Calculations on a (001)-oriented MnP-type NiSi surface [Pnma] (8.4-Å-thick slab) with GGA-PBE yield a surface formation energy of 1.8 J/m².
Calculations on NiAg3In2 [Pm] with GGA-PBEsol yield an average volume per atom of 17 Å3/atom.
Calculations on Ag substituting for Na in K2NaAlF6 [Fm-3m] (1 in 4) with AM05 (remark: doubtful: it includes the strain energy of another functional's geometry) yield a substitution energy E_sub of 4.2 eV.
With PW91, we obtain for the (110) surface of HfZrZn2 [P4mm] (8.7 Å film) a calculated band-gap energy of 0.0 eV.
Calculations on a (110)-oriented L21 NbRu2Al surface (8.7-Å-thick slab) with GGA-PBEsol (remark: doubtful: it includes the strain energy of another functional's geometry) yield a surface formation energy of 2.8 J/m².
With r²SCAN, we obtain for a (11-20)-oriented CuCrSe2 surface [R3m] (7.4-Å-thick slab) an electron work function of 5.0 eV.
Calculations on SiGe3O8 [P3m1] with revPBE+D3(BJ) (remark: doubtful: the cell and its end members may not have kept one structure) yield a mixing energy relative to SiO2 and GeO2 in the P63/mmc structure of 15.06 meV per atom.
Calculations on As_S (next to 3 Mo) in ordered W0.5Mo0.5STe [P3m1] (substituted fraction x = 1/8) with SevenNet-0 (machine-learned potential) (remark: doubtful: it includes the strain energy of another functional's geometry) yield a substitution energy E_sub of 0.7 eV.